Task: estimate the HSE06+SOC result for the junction between ZnxCd1−xSe (x = 0.125) and Zn0.3125Cd0.6875S0.5625Se0.1875Te0.25 grown on MgSe(001).
Answer: electron barrier from the first layer into the second 0.252 eV, hole barrier from the first layer into the second -0.113 eV, calculated first layer's gap 1.42 eV and calculated second layer's gap 1.56 eV

Task: estimate the r2SCAN+rVV10 with HSE06 band edges result for an orthorhombic zirconia(110)/cubic indium oxide (110) junction.
Answer: valence offset (film less substrate) 0.358 eV and conduction offset (film less substrate) 3.26 eV